{"formula": "zinc-blende silicon carbide", "case": "-1.5% [001] uniaxial strain, lateral dimensions fixed", "xc": "DFT-PBE", "lowest Γ-point phonon frequency excluding acoustic modes (imaginary reported as negative) [cm^-1]": 786.2}
{"formula": "rock-salt CsBr", "sg": "Fm-3m", "case": "-4.5% biaxial strain in the (001) plane", "xc": "PBE+D4", "lowest Γ-point phonon frequency excluding acoustic modes (imaginary reported as negative) [cm^-1]": 57.27}
{"formula": "NaSr2SiI", "sg": "P4mm, tetragonal", "case": "under uniaxial strain of +1% in the [001] direction", "xc": "PET-OMat-S (machine-learned potential)", "lowest Γ-point phonon frequency excluding acoustic modes (imaginary reported as negative) [cm^-1]": 41.97}
{"formula": "scandium aluminate", "sg": "R3c, rhombohedral", "xc": "DFT-r2SCAN", "lowest Γ-point phonon frequency excluding acoustic modes (imaginary reported as negative) [cm^-1]": 241.9}
{"formula": "molybdenum diselenide", "case": "sheet", "xc": "Stillinger-Weber (force field)", "lowest Γ-point phonon frequency excluding acoustic modes (imaginary reported as negative) [cm^-1]": 166.7}
{"formula": "ordered Ga0.5Al0.5Bi", "sg": "P-4m2, tetragonal", "case": "under uniaxial strain of -1% in the [001] direction", "xc": "DFT (LDA)", "lowest Γ-point phonon frequency excluding acoustic modes (imaginary reported as negative) [cm^-1]": 34.90}
{"formula": "hexagonal lanthana", "sg": "P-3m1, trigonal", "lab value": "electronic permittivity 4 (from refractive index squared), refractive index 2.03 (at 589 nm)", "xc": "revPBE", "lowest Γ-point phonon frequency excluding acoustic modes (imaginary reported as negative) [cm^-1]": 93.77, "average high-frequency dielectric constant": 4.726, "long-wavelength index of refraction (isotropic average)": 2.174, "double refraction (ne − no)": -0.034}
{"formula": "Cd2Hg2S3Se", "sg": "R3m, rhombohedral", "xc": "Stillinger-Weber (force field)", "lowest Γ-point phonon frequency excluding acoustic modes (imaginary reported as negative) [cm^-1]": 41.39}
{"formula": "In2AlBAs4", "sg": "Cm", "xc": "PET-OMAD-S (machine-learned potential)", "lowest Γ-point phonon frequency excluding acoustic modes (imaginary reported as negative) [cm^-1]": 36.96}
{"formula": "ilmenite-type ZnSnO3", "sg": "R-3", "case": "+0.5% biaxial strain in the (0001) plane", "xc": "rigid-ion Morse (force field)", "lowest Γ-point phonon frequency excluding acoustic modes (imaginary reported as negative) [cm^-1]": 125.2}
{"formula": "BaLaZr2O6", "sg": "Fm-3m", "xc": "DFT (LDA)", "lowest Γ-point phonon frequency excluding acoustic modes (imaginary reported as negative) [cm^-1]": -184.0}
{"formula": "HgZn2SeTe2", "sg": "P3m1", "case": "+4.5% biaxial strain in the (10-10) plane", "xc": "Stillinger-Weber (force field)", "lowest Γ-point phonon frequency excluding acoustic modes (imaginary reported as negative) [cm^-1]": 44.22}
{"formula": "Mg4GeSnO8", "sg": "P2/m, monoclinic", "case": "in the Mg4HfSnO8 lattice", "xc": "DFT-PBEsol", "lowest Γ-point phonon frequency excluding acoustic modes (imaginary reported as negative) [cm^-1]": 97.06, "average high-frequency dielectric constant": 3.677, "long-wavelength index of refraction (isotropic average)": 1.918}
{"formula": "BaEuAl8", "sg": "Cmmm, orthorhombic", "xc": "MACE-MPA-0 (machine-learned potential)", "lowest Γ-point phonon frequency excluding acoustic modes (imaginary reported as negative) [cm^-1]": 68.57}
{"formula": "Na3LiAl4O8", "sg": "C2, monoclinic", "xc": "MACE-MPA-0 (machine-learned potential)", "lowest Γ-point phonon frequency excluding acoustic modes (imaginary reported as negative) [cm^-1]": 72.30}
{"formula": "sodium nitrite", "sg": "Imm2, orthorhombic", "case": "under uniaxial strain of -0.8% in the [010] direction", "xc": "DFT-PBEsol", "lowest Γ-point phonon frequency excluding acoustic modes (imaginary reported as negative) [cm^-1]": 128.2}